DFT results

| formula | space group | theory | shear modulus G [GPa] | modulus of elasticity in tension [GPa] |
|---|---|---|---|---|
| RbNaIn2Te4 | P4/mcc | r2SCAN+rVV10 | 13 | 32 |
| Co10 Ga9 Mn1 | I4/m, No. 87 | DFT (r2SCAN) | 89 | 228 |
| Ce1 Ni16 O32 Si7 | P-43m, No. 215 | r2SCAN+U | 86 | 226 |
| Au2 Mo3 N2 | P-3m1, No. 164 | DFT (r2SCAN) | 67 | 183 |